Computed values

At the r²SCAN+SOC level, the LaIr2GeP(100) surface (P4/nmm) (8.3 Å thick film) shows a work function of 3.91 eV.
At the DFT (PBEsol) level, the Ni3Ge2(0001) surface (R-3m) (12.2 Å thick film) shows a work function of 4.77 eV.